## TaNbO5 (Pmn21), (100) surface, 7.6 Å film
MACE-MPA-0 (machine-learned potential) results
surface energy γ: 0.59 J m-2

## CaCd2P2 (P-3m1, no. 164), (11-20) face, 8.5 Å thick film
DFT (PBE) results
remark: doubtful: it includes the strain energy of another functional's geometry
surface energy γ: 0.71 J m-2

## Ni3Al4 (C2/m, no. 12), (110) face, 7.2 Å thick film
rev-vdW-DF2 results
remark: doubtful: it includes the strain energy of another functional's geometry
surface energy γ: 1.71 J m-2

## NiIrSi2 (Pmn2_1, no. 31), (100) face, 5.2 Å thick film
DFT (r2SCAN) results
surface energy γ: 2.10 J m-2

## PdNiGeSi (Pmn2_1, no. 31), (100) face, 6.8 Å thick film
SevenNet-0 (machine-learned potential) results
surface energy γ: 0.90 J m-2

## corundum-type In2O3 (R-3c, no. 167), (0001) face, 12.3 Å thick film
DFT (PBE) results
surface energy γ: 1.04 J m-2

## RuIr (P-6m2, no. 187), (11-20) face, 8.2 Å thick film
PET-OMAD-S (machine-learned potential) results
surface energy γ: 3.50 J m-2

## rock-salt LiCl (Fm-3m), (001) surface, 5.1 Å film
DFT (PBEsol) results
surface energy γ: 0.16 J m-2

## zinc-blende AlP (F-43m), (110) surface, 5.8 Å film
WC results
remark: doubtful: it includes the strain energy of another functional's geometry
surface energy γ: 1.10 J m-2

## ordered Cd0.5Hg0.5S (P3m1, no. 156), (11-20) face, 4.1 Å thick film
rev-vdW-DF2 results
surface energy γ: 0.34 J m-2

## rutile HfO2 (P4_2/mnm, no. 136), (100) face, 9.7 Å thick film
DFT (PBE) results
surface energy γ: 1.24 J m-2

## δ′-Ti2N (I4_1/amd, no. 141), (001) face, 8.9 Å thick film
PET-OMAD-S (machine-learned potential) results
surface energy γ: 1.90 J m-2

## TlInBi2 (Pmma, no. 51), (100) face, 4.8 Å thick film
DFT (r2SCAN) results
remark: doubtful: it includes the strain energy of another functional's geometry
surface energy γ: 0.18 J m-2

## PtSn4 (Ccce, no. 68), (001) face, 9.8 Å thick film
PET-OMAD-S (machine-learned potential) results
surface energy γ: 0.77 J m-2

## rock salt HfC (Fm-3m, no. 225), (110) face, 19.4 Å thick film
DFT (PBE) results
remark: doubtful: it includes the strain energy of another functional's geometry
surface energy γ: 3.66 J m-2
experiment: HfC (phase not stated): mean surface energy 1.825 J/m² (1773 K, multiphase equilibrium)

## WFe2Al (Fm-3m, no. 225), (110) face, 6.2 Å thick film
DFT (PBE) results
remark: not the ground state
surface energy γ: 2.48 J m-2

## ordered HgS0.8Se0.2 (I-4m2, no. 119), (100) face, 8.4 Å thick film
MACE-MPA-0+D3(BJ) (machine-learned potential) results
surface energy γ: 0.32 J m-2

## TiNbO4 (I-4m2), (100) surface, 7.8 Å film
CHGNet 0.3.0 (machine-learned potential) results
surface energy γ: 0.43 J m-2

## InGa2SbAs2 (P3m1, no. 156), (11-20) face, 4.3 Å thick film
AM05 results
remark: doubtful: it includes the strain energy of another functional's geometry
surface energy γ: 0.40 J m-2

## TiNbAlC (P-3m1, no. 164), (10-10) face, 10.6 Å thick film
DFT (PBEsol) results
surface energy γ: 2.99 J m-2

## HfZrSi4 (Amm2), (010) surface, 5.5 Å film
DFT (PBE) results
surface energy γ: 1.98 J m-2

## TiMo (Cmmm, no. 65), (010) face, 6.9 Å thick film
DFT (PBEsol) results
surface energy γ: 2.42 J m-2

## Al2Pd3 (I4/mmm, no. 139), (110) face, 8.7 Å thick film
DFT (PBE) results
surface energy γ: 1.25 J m-2

## Zr2Ta3 (R-3m, no. 166), (0001) face, 4.9 Å thick film
RPBE results
remark: doubtful: it includes the strain energy of another functional's geometry
surface energy γ: 1.62 J m-2

## ScPdZn (Cmcm, no. 63), (100) face, 6.4 Å thick film
DFT (PBEsol) results
surface energy γ: 1.61 J m-2

## GaAl2As3 (I-4m2, no. 119), (100) face, 4.0 Å thick film
PBE+D3(BJ) results
remark: doubtful: it includes the strain energy of another functional's geometry
surface energy γ: 0.80 J m-2

## Pt2Si (Pnma), (010) surface, 5.5 Å film
DFT (PBEsol) results
surface energy γ: 1.82 J m-2

## AuCu3-type YSn3 (Pm-3m), (111) surface, 5.4 Å film
PET-MAD-S 1.6 (machine-learned potential) results
surface energy γ: 0.56 J m-2

## WMo2 (Fmmm, no. 69), (001) face, 13.3 Å thick film
DFT-LDA results
surface energy γ: 3.37 J m-2

## ordered Cd0.8Hg0.2S (I-4m2, no. 119), (100) face, 8.4 Å thick film
DFT (PBE) results
surface energy γ: 0.30 J m-2

## PbSnSeTe (R3m, no. 160), (11-20) face, 6.6 Å thick film
DFT (PBEsol) results
surface energy γ: 0.45 J m-2

## beta-tin-type InSb (I-4m2, no. 119), (100) face, 11.6 Å thick film
SevenNet-0 (machine-learned potential) results
surface energy γ: 0.20 J m-2